isolated slab with 8 metal-atom layers built from bulk P42/nmc ZrO₂ in the (112) orientation, indexing cell 3.6 Å × 3.6 Å × 5.2 Å, O-to-NH substitution density of 3 per 37 Å² per side | HSE06 on r2SCAN+rVV10 geometries (remark: not checked against measurements; the bare film is only metastable; sensitive to the arrangement of H) | Δ(E_vac − E_VBM) relative to the bare film (bulk VBM, mean of the two faces): -1.61 eV
freestanding HfO₂ membrane with (010) faces and 6 cation layers, derived from the antipolar orthorhombic Pbca polymorph, planes indexed using lattice constants 10.0, 5.2, 5.0 Å, after adsorption of 2 H₂O on each face of the 50 Å² cell | r2SCAN+rVV10 (remark: not checked against measurements; the bare film is only metastable; sensitive to the arrangement of H) | Δ(E_vac − E_VBM) relative to the bare film (bulk VBM, mean of the two faces): -2.08 eV
isolated slab with 8 metal-atom layers built from bulk ferroelectric Pca21 Hf₀.₅Zr₀.₅O₂ in the (101) orientation, 1 F⁻ added at the positive polar surface and 1 F replacing O at the negative one per 74 Å², 1×2 in-plane supercell, polar c axis, Hf planes alternating with Zr planes | one-shot HSE06 on r2SCAN+rVV10 orbitals and geometries (remark: not checked against measurements; the bare film is only metastable) | Δ(E_vac − E_VBM) relative to the bare film (bulk VBM, mean of the two faces): 0.72 eV